crystal; space group; functional; 3d-projected electron count per Sc site in the occupied bands; occupied Sc 3d band center relative to the Fermi level [eV]; 3d-projected electron count per Zn site in the occupied bands; occupied Zn 3d band center relative to the Fermi level [eV]; 3p-projected electron count per P site in the occupied bands; occupied P 3p band center relative to the Fermi level [eV]
Sc2ZnP (scandium zinc phosphide); Amm2, orthorhombic; r2SCAN meta-GGA; 2.0; -1.78; 9.9; -7.64; 4.2; -3.78